Calculated properties

1. Y2MnCrO6 (P21/c): r2SCAN+U crystal density 5.70 g/cm^3
2. Tl3PS4 (I-43m): r²SCAN crystal density 5.76 g/cm^3, energy above the convex hull of competing phases 53 meV/atom, atomisation energy per atom 3.15 eV per atom; vs experimental value: Tl3PS4 (K3PS4 type, Pnma): density 6.04 g/cm³ (X-ray density, X-ray diffraction)
3. Mg1 O4 Se1 (No. 63), spin polarisation off: r²SCAN crystal density 3.83 g/cm^3, atomisation energy per atom 4.17 eV per atom
4. Ir1 K1 Ru1 Sb2 (No. 129): r²SCAN crystal density 7.49 g/cm^3, energy above the convex hull of competing phases 89 meV/atom, atomisation energy per atom 4.17 eV per atom, N(E<sub>F</sub>) 0.38 per eV per atom
5. B2 Hf1 Ir2 Ta2 (No. 65): r²SCAN crystal density 16.76 g/cm^3, energy above the convex hull of competing phases 97 meV/atom, atomisation energy per atom 7.80 eV per atom, N(E<sub>F</sub>) 0.36 per eV per atom
6. huebnerite manganese tungsten oxide: r2SCAN+U crystal density 7.23 g/cm^3; vs experimental value: density 7.265 g/cm³ (ferberite type (huebnerite), X-ray)
7. Cr2 Ge1 O5 (No. 2): r²SCAN crystal density 5.07 g/cm^3, energy above the convex hull of competing phases 7 meV/atom, atomisation energy per atom 5.33 eV per atom
8. Li9 Mn4 O16 Ti3 (No. 1): r²SCAN crystal density 4.01 g/cm^3, energy above the convex hull of competing phases 45 meV/atom, atomisation energy per atom 5.22 eV per atom, N(E<sub>F</sub>) 0.10 per eV per atom